Calculated properties

H2* → 2 H* on Cp-precovered Ru(0001) (2.5 Cp/nm²), 1.59 nm² of surface per periodic cell by rev-vdW-DF2 (remark: not checked against measurements; an adsorbed state may be short-lived) => reaction energy (each species adsorbed separately) -1.05 eV
MoO(acac)(ad) → Mo(acac)(ad) + O(ad) on molybdenum (110), acac: acetylacetonate by rev-vdW-DF2 (remark: this method puts whole depositions too far uphill) => reaction energy (each species adsorbed separately) 0.27 eV